First-principles data

Ti8PbSi3N4 [R-3m] was studied in BEEF-vdW (remark: doubtful: it includes the strain energy of another functional's geometry), where its mixing enthalpy with respect to R-3m Ti2PbN and R-3m Ti2SiN equals 39.35 meV atom⁻¹. Within BEEF-vdW, Ti4PbSiN2 [P2/m] (remark: doubtful: it includes the strain energy of another functional's geometry) is found to have a mixing enthalpy with respect to R-3m Ti2PbN and R-3m Ti2SiN of 48.74 meV atom⁻¹.